{"formula": "SnCuAu2", "sg": "R3m", "case": "Pt_Au defect (10-fold site), 1 in 16", "xc": "DFT-r2SCAN", "density of states within about 0.4 eV of the Fermi level [states/eV per atom]": 0.330}
{"formula": "Zn2Cu4Y", "sg": "I4/mmm", "xc": "TM", "density of states within about 0.4 eV of the Fermi level [states/eV per atom]": 0.426}
{"formula": "Ir2Mo", "sg": "Pnma", "case": "Ag_Ir defect (site 2 of 2), 1 in 16", "xc": "DFT-r2SCAN", "density of states within about 0.4 eV of the Fermi level [states/eV per atom]": 0.598}
{"formula": "TiY5N6", "sg": "C2/m", "xc": "HISS+SOC", "density of states within about 0.4 eV of the Fermi level [states/eV per atom]": 0.132}
{"formula": "A15 PtMo3", "sg": "Pm-3n", "case": "Ir_Pt defect, 25% Ir", "xc": "WC", "remark": "doubtful", "density of states within about 0.4 eV of the Fermi level [states/eV per atom]": 1.040}
{"formula": "Fe6Ge2P", "sg": "P-62m", "case": "neutral Ge vacancy, 27-atom cell", "xc": "DFT-PBEsol", "density of states within about 0.4 eV of the Fermi level [states/eV per atom]": 0.756, "spin polarisation near the Fermi level [%]": -62.74, "net spin moment of the cell [μB]": 36.54, "largest spin moment on one atom [μB]": 2.479}
{"formula": "Sn2IrRhBa", "sg": "P4/nmm", "case": "neutral Ir_Rh defect, 30-atom cell", "xc": "HISS", "density of states within about 0.4 eV of the Fermi level [states/eV per atom]": 0.474}
{"formula": "RuSc6Te2", "sg": "P31m", "case": "Y_Sc defect (11-fold site), 1 in 18", "xc": "DFT-HSE06", "remark": "doubtful: the cells may differ in a second way, such as a distortion that only some of them made, so their differences needn't come from the stated change", "density of states within about 0.4 eV of the Fermi level [states/eV per atom]": 0.580}
{"formula": "Ti2Zr2HfN5", "sg": "I4mm", "case": "neutral V_Ti defect (site 1 of 2), 50-atom cell", "xc": "r2SCAN+SOC", "density of states within about 0.4 eV of the Fermi level [states/eV per atom]": 0.348}
{"formula": "rhombohedral antimony", "sg": "R-3m", "xc": "DFT-r2SCAN", "remark": "doubtful", "density of states within about 0.4 eV of the Fermi level [states/eV per atom]": 0.135}
{"formula": "La8AsSe4S3", "sg": "R-3m", "xc": "DFT-HSE06", "density of states within about 0.4 eV of the Fermi level [states/eV per atom]": 0.384}
{"formula": "MoZr3C2N2", "sg": "P1", "case": "neutral V_N defect (next to 2 Mo and 4 Zr), 32-atom cell", "xc": "DFT-HSE06", "density of states within about 0.4 eV of the Fermi level [states/eV per atom]": 0.289}
{"formula": "Y2Ge2Bi", "sg": "P4/mbm", "case": "neutral Y_Bi defect, 30-atom cell", "xc": "DFT (LDA)", "density of states within about 0.4 eV of the Fermi level [states/eV per atom]": 0.545}
{"formula": "Pd5YCaGe2", "sg": "P4/mmm", "xc": "MVS", "density of states within about 0.4 eV of the Fermi level [states/eV per atom]": 0.465}
{"formula": "PdCoO3", "sg": "R-3", "xc": "DFT-HSE06", "density of states within about 0.4 eV of the Fermi level [states/eV per atom]": 0.621}
{"formula": "AuPtCa2", "sg": "Amm2", "case": "neutral Pt_Au defect, 24-atom cell", "xc": "DFT-r2SCAN", "density of states within about 0.4 eV of the Fermi level [states/eV per atom]": 0.341}
{"formula": "Ni2PdSc", "sg": "P4/mmm", "case": "Ag_Pd defect, 1 in 8", "xc": "DFT-r2SCAN", "density of states within about 0.4 eV of the Fermi level [states/eV per atom]": 0.630, "largest spin moment on one atom [μB]": 0.322}
{"formula": "Nb14ScTa15C15", "sg": "P31m", "xc": "DFT-PBEsol", "density of states within about 0.4 eV of the Fermi level [states/eV per atom]": 0.444}
{"formula": "Mg5Sr2Si3", "sg": "P4mm", "case": "neutral Si_Mg defect (8-fold site), 30-atom cell", "xc": "optB88-vdW", "density of states within about 0.4 eV of the Fermi level [states/eV per atom]": 0.219}
{"formula": "CrB-type yttrium monosilicide", "sg": "Cmcm", "xc": "DFT-HSE06", "density of states within about 0.4 eV of the Fermi level [states/eV per atom]": 0.417}
{"formula": "Sn2Au2Pd", "sg": "C2/c", "xc": "DFT-PBEsol", "density of states within about 0.4 eV of the Fermi level [states/eV per atom]": 0.347}
{"formula": "AgAl5", "sg": "P-3m1", "xc": "DFT-HSE06", "density of states within about 0.4 eV of the Fermi level [states/eV per atom]": 0.333}
{"formula": "Rh3Se8", "sg": "R-3", "case": "Ni_Rh defect, 1 in 9", "xc": "rev-vdW-DF2", "density of states within about 0.4 eV of the Fermi level [states/eV per atom]": 0.300, "spin polarisation near the Fermi level [%]": -2.10, "net spin moment of the cell [μB]": 1.207, "largest spin moment on one atom [μB]": 0.616}
{"formula": "In3AgAu12", "sg": "Amm2", "xc": "r2SCAN+SOC", "density of states within about 0.4 eV of the Fermi level [states/eV per atom]": 0.297}
{"formula": "CaNi2Ga", "sg": "P63/mmc", "case": "neutral Ni-on-Ga antisite, 32-atom cell", "xc": "DFT-r2SCAN", "density of states within about 0.4 eV of the Fermi level [states/eV per atom]": 0.643}
{"formula": "Sn4Zn3CaSr2", "sg": "C222", "xc": "optPBE-vdW", "density of states within about 0.4 eV of the Fermi level [states/eV per atom]": 0.290}
{"formula": "La2Te5", "sg": "P21/m", "xc": "r2SCAN+D4", "density of states within about 0.4 eV of the Fermi level [states/eV per atom]": 0.214}
{"formula": "Ni2Co2Si3Ge5", "sg": "Cm", "xc": "r2SCAN+rVV10", "density of states within about 0.4 eV of the Fermi level [states/eV per atom]": 0.263}
{"formula": "La3Rh9B2Ge", "sg": "P-3m1", "case": "neutral B interstitial, 30-atom cell", "xc": "DFT-HSE06", "density of states within about 0.4 eV of the Fermi level [states/eV per atom]": 0.199}
{"formula": "WMoRh2", "sg": "Pmm2", "case": "neutral Rh vacancy (site 2 of 2), 32-atom cell", "xc": "r2SCAN+SOC", "density of states within about 0.4 eV of the Fermi level [states/eV per atom]": 0.778}
{"formula": "InAu4Sr2Si3", "sg": "P-4m2", "xc": "optPBE-vdW", "density of states within about 0.4 eV of the Fermi level [states/eV per atom]": 0.397}
{"formula": "In4N3As", "sg": "Cm", "xc": "rev-vdW-DF2", "density of states within about 0.4 eV of the Fermi level [states/eV per atom]": 0.094}